Simulation summary

Task: estimate the PBE0-D3(BJ) on r²SCAN+rVV10 geometries result for one He atom in low-density amorphous SiO2 (lowest-energy solute site in one amorphous cell, centred 3.08 Å from the nearest atom of the solute-free host, minimum solute–host separation r(He–O) = 3.09 Å) (remark: not checked against measurements; the glass is a bond-switching model).
Answer: E_sol (vs. free gas, < 0 if bound) -0.04 eV

Q: What does r²SCAN+rVV10 on rescaled r²SCAN geometries give for B at a vacancy trap on the Ni sublattice of orthorhombic NiSi [Pnma, #62] (B neighbouring 4 Si and 1 Ni, vacancy creation included, B dissolved from rhombohedral α-B, Ni removed to its elemental phase) (remark: not checked against measurements)?
A: The E_sol (no ZPE) is 3.07 eV.

Task: estimate the DFT (r2SCAN) result for an extra Ca atom in amorphous SiBCN with 8% H (charge +2, Fermi level at mid-gap, mean over cells' lowest sites) (remark: not checked against measurements; the glass is a bond-switching model; the guest binds to a flaw of the glass in some cells; the glass settled further in some cells).
Answer: solution energy referenced to bulk Ca -1.64 eV and solution energy referenced to the isolated Ca atom -3.74 eV

Task: estimate the rev-vdW-DF2 on r²SCAN+rVV10 geometries result for one H2 molecule in glassy TiO2 (lowest-energy solute site in one amorphous cell, centred 2.49 Å from the nearest atom of the solute-free host, minimum solute–host separation r(H–O) = 2.33 Å) (remark: not checked against measurements; a learned potential made the glass).
Answer: E_sol (vs. free gas, < 0 if bound) 0.09 eV

Task: estimate the DFT (r2SCAN) result for Al_Mo in orthorhombic Mo2C [Pbcn, #60] (Δμi ≤ 0 and vacancy E_f ≥ 0 as the only bounds on the rich limits, no limits from other compounds) (remark: not checked against measurements).
Answer: defect formation energy of dissolved Al, Mo-rich chemical potentials, bulk Al reference 0.36 eV and defect formation energy of dissolved Al, C-rich chemical potentials, bulk Al reference 0.11 eV

Q: What does RPBE on rescaled r²SCAN geometries give for Br bound to a monovacancy in cubic Mo [Im-3m, #229] (Br coordinated by 14 Mo, vacancy formation energy included, Br referenced to gas-phase Br2) (remark: not checked against measurements)?
A: The E_sol (no ZPE) is 3.51 eV and the energy of solution corrected for zero-point vibrations using r2SCAN frequencies is 3.51 eV.

Q: What does PBE0-D3(BJ) on r²SCAN+rVV10 geometries give for one Ne atom in glassy Si2N2O (lowest-energy solute site in one amorphous cell, centred 3.19 Å from the nearest atom of the solute-free host, minimum solute–host separation r(Ne–O) = 3.19 Å) (remark: not checked against measurements; a learned potential made the glass)?
A: The E_sol (vs. free gas, < 0 if bound) is -0.11 eV.

Q: What does r²SCAN+rVV10 on rescaled r²SCAN geometries give for H trapped at a vacancy in Os [P63/mmc] (H next to 3 Os, including the vacancy's formation, H taken from H2 gas) (remark: not checked against measurements)?
A: The E_sol (no ZPE) is 3.43 eV and the energy of solution corrected for zero-point vibrations using r2SCAN frequencies is 3.47 eV.

Q: What does DFT (r2SCAN) give for O at a vacancy trap on the Ti sublattice of orthorhombic TiSi2 [Fddd, #70] (Ti vacancy creation plus O insertion beside 2 Si, chemical potentials set by O2 gas and pure titanium) (remark: not checked against measurements)?
A: The E_sol (no ZPE) is 1.51 eV and the dissolution energy including zero-point vibrational energy is 1.53 eV.

Task: estimate the optB86b-vdW on r²SCAN geometries result for Cu on Ta's site in Ta4N3 [I4/mmm] (an ordered alloy, the lowest of the inequivalent sites) (remark: not checked against measurements).
Answer: solution energy of Cu relative to bulk Cu and bulk Ta 1.82 eV

Task: estimate the r²SCAN on r²SCAN+rVV10 geometries result for one triplet O2 molecule in SiN:H (amorphous, H content 20 at.%, model Si44N62H26) (lowest-energy solute site in one amorphous cell, centred 2.2 Å from the nearest atom of the solute-free host, minimum solute–host separation r(O–H) = 2.39 Å) (remark: not checked against measurements; the glass is a bond-switching model; the search can miss sites where the gas takes an electron or reacts).
Answer: E_sol (vs. free gas, < 0 if bound) 0.21 eV

Q: What does optB86b-vdW on r²SCAN geometries give for W_Cu in tetragonal CuAl2 [I4/mcm, #140] (Δμi ≤ 0 and vacancy E_f ≥ 0 as the only bounds on the rich limits, no limits from other compounds) (remark: not checked against measurements)?
A: The defect formation energy of dissolved W, Cu-rich chemical potentials, bulk W reference is 1.67 eV and the defect formation energy of dissolved W, Al-rich chemical potentials, bulk W reference is 1.19 eV.

Task: estimate the rev-vdW-DF2 on r²SCAN+rVV10 geometries result for one CH4 molecule in organosilicate glass (SiCOH) with two methyl groups to three Si (modelled as Si27C18O45H54) (at one cell's lowest site, centred 1.04 Å from the nearest atom of the undisturbed glass, closest contact H to H 2.46 Å) (remark: not checked against measurements; the glass is a bond-switching model).
Answer: E_sol (vs. free gas, < 0 if bound) -0.18 eV

Q: What does DFT (r2SCAN) give for Co_Ti in hexagonal Ti5Si3 [P63/mcm, #193] (lowest-energy inequivalent site, rich limits bounded by the elemental phases or spontaneous vacancy formation, competing compounds not considered) (remark: not checked against measurements)?
A: The defect formation energy of dissolved Co, Ti-rich chemical potentials, bulk Co reference is 0.98 eV and the defect formation energy of dissolved Co, Si-rich chemical potentials, bulk Co reference is -0.32 eV.

Q: What does DFT (r2SCAN) give for Zn_Ti in tetragonal TiAlN2 [I41/amd, #141] (chemically ordered alloy) (remark: not checked against measurements)?
A: The solution energy of Zn relative to bulk Zn and bulk Ti is 3.33 eV.

Task: estimate the RPBE on r²SCAN geometries result for Co_Al in tetragonal TiAl3 [I4/mmm, #139] (most stable of the symmetry-inequivalent sites) (remark: not checked against measurements).
Answer: solution energy of Co relative to bulk Co and bulk Al 0.79 eV